At the r2SCAN level, Ag5In2 in Cccm shows an Ag 4d contribution to N(E_F) in states per eV per Ag atom of 0.049, an In 5s contribution to N(E_F) in states per eV per In atom of 0.11 and an In 5p contribution to N(E_F) in states per eV per In atom of 0.55.
In the lab, Ni2Si (Pnma) shows a bulk modulus of 147 GPa (Pbnm, third-order Birch-Murnaghan fit to 75 GPa, X-ray diffraction). According to r2SCAN, δ-dinickel silicide has a compression modulus of 215 GPa.
According to r2SCAN, HoNi4B in P6/mmm, No. 191 has an ε″ (interband, 3 eV) of 11 and an ε″ (interband, 5 eV) of 7.4.
According to r2SCAN, MgAlB4 in Pbam, No. 55 has a visible light transmission (VLT) through a 10 nm film of 44 %, a bandwidth of hyperbolic dispersion of 0.16 eV and a mean ε2 over 800–2500 nm (interband only, no Drude term) of 11.
According to r2SCAN, CuAg2Ga8 in Immm, No. 71 has a compression modulus of 66 GPa.
According to r2SCAN+rVV10, TmPaS4 in P2/m, No. 10 has an atomic volume of 26.2 Å3/atom.
According to r2SCAN, Sc5Ni in C2/m has a Sc 3d contribution to N(E_F) in states per eV per Sc atom of 0.74 and a Ni 3d contribution to N(E_F) in states per eV per Ni atom of 0.40.
According to r2SCAN, SrMg11Zn in C2/m, No. 12 has an average Bader volume of Sr of 22.7 Å3, an average Bader volume of Mg of 17.7 Å3 and an average Bader volume of Zn of 59.0 Å3.